| formula | symmetry | system | method | remark | hole mass (harmonic mean over directions) [m_e] |
|---|---|---|---|---|---|
| ordered AgZnAl0.5Ga0.5Se3 | P1, no. 1 | -1.5% uniaxial strain along [010] | PBEsol | doubtful: the gap is so narrow that the bands may be inverted | 0.796 |
| Sr4OSe3 | P4/mmm, no. 123 | - | r2SCAN-L | - | 0.564 |
| CsInS2 | R-3m | on the lattice of CsScS2 | r2SCAN | - | 0.698 |
| CH7Ga3O | P-1, no. 2 | - | LDA | doubtful | 0.750 |